ωB97X-D3(BJ) run on insertion NbI5(g) + SiCl2(g) → Nb(SiCl2I)I4(g) (remark: the bond is only partly broken in the product) finished: molar reaction entropy Δ_rS at T = 298 K and p = 1 bar = -185.6 J/(mol K), reaction zero-point energy change ΔE_ZPE = 6.4 kJ/mol
ωB97X-D3(BJ) run on gas-phase ligand-exchange reaction TiCl4 + AlH(CH3)2 → TiHCl3 + Al(CH3)2Cl finished: molar reaction entropy Δ_rS at T = 298 K and p = 1 bar = 16.7 J/(mol K), reaction zero-point energy change ΔE_ZPE = 0.9 kJ/mol
ωB97X-D3(BJ) run on formation of RuH2(CO)3 from Ru(CO)3 and H2 by gas-phase oxidative addition finished: molar reaction entropy Δ_rS at T = 298 K and p = 1 bar = -121.5 J/(mol K), reaction zero-point energy change ΔE_ZPE = 16.5 kJ/mol
ωB97X-D3(BJ) run on gas-phase reaction Si(CH3)3(N(CH3)2) + Si(NH2)4 → Si(CH3)3(NHSi(NH2)3) + HN(CH3)2, second reactant: a molecular model of an amino group; surface modeled: silicon nitride finished: molar reaction entropy Δ_rS at T = 298 K and p = 1 bar = 4.2 J/(mol K), reaction zero-point energy change ΔE_ZPE = 2.2 kJ/mol
ωB97X-D3(BJ) run on the gas-phase reaction MoCl5 + SiF(OSiH3)3 → MoCl4F + SiCl(OSiH3)3, second reactant: a molecular model of a fluoride; surface modeled: silica finished: molar reaction entropy Δ_rS at T = 298 K and p = 1 bar = 17.8 J/(mol K), reaction zero-point energy change ΔE_ZPE = -1.5 kJ/mol
ωB97X-D3(BJ) run on gas-phase ligand exchange Mo(CH2CHCH2)Cp(CO)2 + Zn(C2H5)2 → Mo(C2H5)Cp(CO)2 + Zn(CH2CHCH2)(C2H5) finished: molar reaction entropy Δ_rS at T = 298 K and p = 1 bar = 21.3 J/(mol K), reaction zero-point energy change ΔE_ZPE = -5.2 kJ/mol
ωB97X-D3(BJ) run on TiF4 + CH3CH(CH3)OH → Ti(CH3CH(CH3)O)F3 + HF (protonolysis, gas phase) finished: molar reaction entropy Δ_rS at T = 298 K and p = 1 bar = -11.9 J/(mol K), reaction zero-point energy change ΔE_ZPE = -7.1 kJ/mol
ωB97X-D3(BJ) run on gas-phase reaction RuO4 + Si(OH)(CH3)(OSiH3)2 → RuO3(OSi(CH3)(OSiH3)2)(OH), second reactant: a molecular model of a silanol beside a methyl; surface modeled: a low-k organosilicate (remark: a species has a lower, rearranged form) finished: molar reaction entropy Δ_rS at T = 298 K and p = 1 bar = -181.5 J/(mol K), reaction zero-point energy change ΔE_ZPE = 8.3 kJ/mol